At the DFT-r2SCAN level, a silicon-on-nitrogen antisite neighboring an aluminum dopant on a silicon site in β-silicon nitride [P63/m] (at the N site with 3 Si neighbors (average distance 1.74 Å), spin moment 1 μB in the -1 charge state and 0 μB in the -2 charge state) (remark: one charge is never the lowest (negative U); the pair isn't bound at some charges; this method missed its lab check) shows a transition level above valence band (-1/-2) of 2.87 eV and a transition level below conduction band (-1/-2) of 2.12 eV. According to r2SCAN+rVV10 with HSE06 band edges, a palladium dopant on a cadmium site in cadmoselite (cadmium selenide) has a highest stable charge of 1 e and a lowest stable charge of -1 e. At the optB86b-vdW on r2SCAN geometries level, dissolved In in NiSi2 [Fm-3m] (rich limits set by the pure elements or spontaneous vacancies, ignoring other compounds) (remark: not checked against measurements) shows an equilibrium activation energy of diffusion as an interstitial, from its most stable site (Ni-rich) of 6.17 eV and an equilibrium activation energy of diffusion as an interstitial, from its most stable site (Si-rich) of 5.68 eV. According to PBEsol + Kubo-Greenwood, randomly distributed substitutional Pt on Ti sites in orthorhombic TiSi2 (titanium disilicide) [Fddd] (2.9 defects per 100 lattice sites, i.e. 9% of the Ti sublattice, static lattice, directionally averaged) has a residual resistivity of 125 μΩ cm and a residual resistivity per defect concentration of 44 μΩ cm per % of sites. According to PBEsol on HSE06 geometries, a silicon-on-hafnium antisite neighboring a nitrogen dopant on an oxygen site in tetragonal HfSiO4 (hafnium silicate) [I41/amd] (charge -2, spin 1/2, about C1 symmetry, nucleus: Si with 1 N at 1.68 Å and 2 O at 1.77 to 1.79 Å, part of the defect and with the most spin) has a net spin on the atom (in its Voronoi cell) of 0.585 electrons. According to r2SCAN on HSE06 geometries, a niobium dopant on a hafnium site neighboring a nitrogen dopant on an oxygen site in baddeleyite-type hafnium oxide (charge -1, spin 1/2, on the O site with 4 Hf at a mean 2.20 Å, about C1 symmetry, nucleus: O with 2 Hf at 2.03 to 2.12 Å and 1 Nb at 2.10 Å, 2.1 Å from the atom with the most spin) has a net spin on the atom (in its Voronoi cell) of 0.030 electrons. According to rev-vdW-DF2, the reaction Co(iPr-amd)2* → Co(CH3CH(CH3)NC(CH3)NC(CH3)CH3)(iPr-amd)* + H* on Co/Si-terminated CoSi(100) precovered with 2.6 CH3 per nm² (1.56 nm² cell, iPr-amd: N,N'-diisopropylacetamidinate) (remark: this method missed its lab check on clean surfaces' barriers; the barrier may be far too high, as the path may not begin at the reactant's lowest pose) has an energy of the transition state relative to the gas-phase reactant of -2.29 eV. At the DFT-r2SCAN level, an O atom (bonded to 3 Zn; to 1 In and 3 Zn without the defect; 2.92 Å from the defect) at an O vacancy with one H 3.5 Å away (charge -1; as H on metal; the missing O was bonded to 1 In and 3 Zn; the metals nearest to the vacant site are In at 1.6 Å, In at 1.8 Å, Zn at 2.0 Å, Zn at 3.6 Å and In at 3.9 Å) in amorphous InGaZnO4 generated with a cooling rate of 270 K/ps (remark: not checked against measurements; a learned potential made the glass; metals trap two of the electrons, and in HSE06 such forms are almost never as stable as charge +1; includes a lasting rearrangement of the glass; without the cell's charged background, about 0.2 eV higher per unit of positive charge; with the core hole its sign may differ) shows an initial-state O 1s binding-energy shift (relative to its element's mean in the defect-free film) of -0.59 eV and an initial-state O 1s binding-energy shift (relative to the same atom without the defect) of -0.82 eV. At the HSE06 + transition-state theory with r2SCAN prefactors level, hydrogen interstitial defect in amorphous In-Al-Zn oxide of metal composition In:Al:Zn = 3:1:2 (S3 (154-atom structural model)) (remark: a learned potential made the glass; the activation energy is too high, to judge by measurements on In-Ga-Zn oxides) shows an activation energy of the defect's diffusivity (charge +1, 100 to 400 °C) of 1.44 eV and a log10 of the diffusivity's Arrhenius prefactor in cm²/s (charge +1, 100 to 400 °C) of -0.8. At the LAK on r2SCAN geometries level, an O atom (bonded to 4 Zn at 1.97 to 2.15 Å) in amorphous In-Zn oxide (In:Zn = 1:5) (defect-free, quenched sample 3) (remark: such values missed their lab check; a learned potential made the glass) shows a quadrupole coupling C_Q of ¹⁷O of -3.09 MHz. At the DFT-r2SCAN level, an O atom (bonded to 3 In and 1 Ga; to 2 In and 1 Ga without the defect; 3.42 Å from the defect) at an O vacancy holding one H (charge -1; as H on metal; the missing O was bonded to 3 In and 1 Ga; nearest metals In at 1.9 Å, Ga at 2.1 Å, In at 2.1 Å, In at 2.6 Å and In at 3.3 Å) in amorphous In-Ga oxide (In:Ga = 2:1) (remark: such values missed their lab check; a learned potential made the glass; the structure isn't a minimum in HSE06; it may ionize in a larger cell; metals trap two of the electrons, and in HSE06 such forms are almost never as stable as charge +1) shows a quadrupole coupling C_Q of ¹⁷O of 2.95 MHz and a field-gradient asymmetry η of 0.50. At the DFT-HSE06 level, Tc on Al's site in wurtzite AlN [P63mc] (charge +1, spin 1/2, about Cs symmetry, nucleus: Al with 4 N at 1.86 to 1.92 Å, 3.14 Å from the atom with the most spin, mean of 2 alike) (remark: the isotropic part lacks core polarization) shows a principal ²⁷Al hyperfine value (smallest in size) of 5.07 MHz, a principal ²⁷Al hyperfine value (middle in size) of 5.56 MHz and a principal ²⁷Al hyperfine value (largest in size) of 8.76 MHz. At the DFT-r2SCAN level, an oxygen interstitial defect neighboring a chlorine dopant on a carbon site in 4H-silicon carbide [P63mc] (4H structure, charge state +3, at the carbon site coordinated by 4 silicon atoms at 1.88 to 1.90 Å) (remark: such values missed their lab check) shows an initial-state Si 2p binding-energy shift from the perfect crystal (one atom 1.9 Å from the defect's centre) of 1.95 eV, an initial-state C 1s binding-energy shift from the perfect crystal (one atom 2.1 Å from the defect's centre) of 2.16 eV, an initial-state Si 2p binding-energy shift from the perfect crystal (one atom 2.3 Å from the defect's centre) of 1.94 eV, an initial-state C 1s binding-energy shift from the perfect crystal (one atom 2.5 Å from the defect's centre) of 1.03 eV, an initial-state Si 2p binding-energy shift from the perfect crystal (one atom 2.6 Å from the defect's centre) of 1.18 eV and an initial-state Si 2p binding-energy shift from the perfect crystal (one atom 2.7 Å from the defect's centre) of 1.98 eV. According to collision-limit rate theory on r2SCAN-D4//ωB97X-D3(BJ), the gas-phase reaction HfH3Cl + H2 → HfH4 + HCl (remark: the same calculation in ωB97M-V missed its lab check on rates; no saddle was found, and the real rate may be far lower) has a log10 of an upper bound on the rate constant in cm³ molecule⁻¹ s⁻¹ (100 °C, high-pressure limit) of -40.0, a log10 of an upper bound on the rate constant in cm³ molecule⁻¹ s⁻¹ (200 °C, high-pressure limit) of -33.4, a log10 of an upper bound on the rate constant in cm³ molecule⁻¹ s⁻¹ (300 °C, high-pressure limit) of -29.1 and a log10 of an upper bound on the rate constant in cm³ molecule⁻¹ s⁻¹ (400 °C, high-pressure limit) of -26.1. At the r2SCAN+rVV10 level, a single Ag adatom on TiN(111), with a full layer of NH in the places of the next N (remark: this method missed its lab check on metal adatoms; an idealized termination) shows an adsorption energy from the free atom (negative if bound) of -0.676 eV. According to harmonic transition-state theory on rev-vdW-DF2, AlI4* dissociating to AlI3* + I* on Al/Cu-terminated θ-CuAl2(101) (remark: this method missed its lab check on barriers) has a log10 of the forward rate constant in s⁻¹ (200 °C) of 9.5, a log10 of the forward rate constant in s⁻¹ (300 °C) of 10.0, a log10 of the forward rate constant in s⁻¹ (400 °C) of 10.4 and a log10 of the backward rate constant in s⁻¹ (300 °C, per site at unit coverages) of 1.8. At the rev-vdW-DF2 level, a 5-layer stack of WS2 in AbA BcB AbA BcB CaC stacking (sites lettered from the bottom, anions in capitals) (remark: not checked against measurements; this method probably binds layers somewhat too strongly) shows an interlayer binding energy (per interface) of 22.54 meV/Å². According to HSE06 on r2SCAN geometries, α-Ga2O3 (R-3c) with W on 3.12% of the Ga sites (1.3×10²¹ cm⁻³) (periodic array of neutral dopants, at the undoped r2SCAN lattice, site symmetry 3, no spin-orbit coupling) (remark: not checked against measurements) has a shift of the valence band edge on doping (aligned at the host's cores) of -0.037 eV, a spectral weight kept by the valence band edge of 96 %, a share of the valence band edge on W of 0.1 %, a spin splitting of the valence band edge (minority minus majority) of 0.015 eV, a shift of the conduction band edge on doping (aligned at the host's cores) of 0.084 eV and a spectral weight kept by the conduction band edge of 98 %. At the r2SCAN molecular dynamics level, the recoil ejection of CuCl from the surface of initially bare Cu(111), then modified (added Cl: 6.1 per nm²) (kick along the outward normal to the group CuCl as a whole with ligands that it shared with its neighbours, which has 9 Cu-Cu and 2 Cl-Cu bonds to the surface and whose Cu lies 1.86 Å below the highest atom, 0.66 nm² cell at 0 K) (remark: this method missed its lab check on differences between elements' cohesive energies; it passes close to another atom; the threshold for a recoil of one of its atoms alone could be quite different) shows a threshold recoil energy of 6.59 eV and a ratio of the threshold recoil energy to the frozen-atom removal energy of 1.39. At the RPBE level, diffusion of the O interstitial or interstitialcy along the Σ7 (21-30) twin boundary in WC-type TaN (remark: not checked against measurements) shows a segregation energy from the same defect in bulk TaN (negative if bound) of -3.63 eV. At the DFT-r2SCAN level, a silicon dopant on a boron site neighboring a beryllium dopant on a boron site in zinc-blende boron arsenide (charge state 0) (remark: such values missed their lab check; one k-point can split like atoms by about 0.3 eV) shows an initial-state As 3d binding-energy shift from the perfect crystal (one atom 1.4 Å from the defect's centre) of -0.38 eV, an initial-state As 3d binding-energy shift from the perfect crystal (mean over 2 atoms 2.7 Å from the defect's centre) of -0.69 eV, an initial-state As 3d binding-energy shift from the perfect crystal (mean over 2 atoms 2.8 Å from the defect's centre) of 0.28 eV, an initial-state As 3d binding-energy shift from the perfect crystal (one atom 3.6 Å from the defect's centre) of -0.75 eV and an initial-state As 3d binding-energy shift from the perfect crystal (one atom 3.8 Å from the defect's centre) of 0.28 eV. At the rev-vdW-DF2 level, the band of the in-plane vibration of H bonded to three Ru (the lower in wavenumber of 2 such; one mode per cell) at the reacting site after the step BH3 → BH2* + H* on clean Ru(0001) (1.0 nm² surface cell) (remark: such values missed their lab check in r2SCAN+rVV10; the product may have lower forms) shows a harmonic wavenumber of 676 cm-1. At the r2SCAN+rVV10 level, a C atom (in C6H18N3Si; bonded to 3 H and N; 3.9 Å above the adsorbate-free surface's top heavy atom) of reacted SiH(NMe2)3 (split into C6H18N3Si (on Ta) and H (on Ta)) on clean Ta(110) (adsorption density 0.81 nm⁻²) (remark: other products may be lower) shows a shortest bond length C-H of 1.09 Å, a longest bond length C-H of 1.10 Å and a bond length C-N of 1.45 Å. At the r2SCAN+rVV10 level, a freestanding ZrO2 membrane with (101) faces and 6 cation layers, derived from the tetragonal P42/nmc polymorph (indices referred to a 3.6 × 3.6 × 5.2 Å cell, clean surfaces, 1 Mg substituting for Zr and 1 O vacancy per 45 Å² surface cell, dopants in the second cation layer from the surface) (remark: not checked against measurements; the k-mesh can miss a band edge) shows an ionisation energy (face near the dopants) of 6.18 eV, an ionisation energy (far face) of 7.14 eV, an electron affinity (face near the dopants) of 1.93 eV, an electron affinity (far face) of 2.89 eV and a calculated band gap (counting any surface states) of 4.26 eV.